{"formula": "orthorhombic Zr4GeO10", "sg": "Immm, no. 71", "xc": "r2SCAN", "atomic volume [Å³/atom]": 10.6}